Simulation summary

According to r2SCAN meta-GGA, Sr4CoN3 [C2/m, No. 12] has a crystallographic density Dx of 4.27 g/cm³, an E_hull (compound itself excluded from the hull) of 34 meV atom⁻¹, an E_coh of 3.94 eV/atom and an electronic density of states at the Fermi level N(EF) of 0.17 per eV per atom.
According to DFT (PBEsol), Pd3TiS4 [Pm-3n, No. 223] has a magnetic moment per atom of 0.00 Bohr magnetons per atom.
At the r2SCAN meta-GGA level, Hf2SiN4 [C2/m] shows a crystallographic density Dx of 9.01 g/cm³, an E_hull (compound itself excluded from the hull) of 136 meV atom⁻¹ and an E_coh of 6.76 eV/atom.
According to r²SCAN+rVV10, VPdCuP2 [Pnma, No. 62] has a crystallographic density Dx of 6.96 g/cm³, an E_hull (compound itself excluded from the hull) of 33 meV atom⁻¹, an E_coh of 4.66 eV/atom and an electronic density of states at the Fermi level N(EF) of 0.43 per eV per atom.
At the r²SCAN+rVV10 level, AlHTe [Pnnm, No. 58] shows a magnetic moment per atom of 0.00 Bohr magnetons per atom.
At the r2SCAN meta-GGA level, Y3Rh2Ge [Cmcm] shows a magnetic moment per atom of 0.00 Bohr magnetons per atom.
At the r²SCAN+rVV10 level, CdSnAs [P63mc, No. 186] shows a cell volume per atom of 28.6 Å³/atom.
According to r²SCAN+rVV10, LiInI4 [P21/c, No. 14] has a crystallographic density Dx of 4.61 g/cm³, an E_hull (compound itself excluded from the hull) of -1 meV atom⁻¹ and an E_coh of 2.55 eV/atom.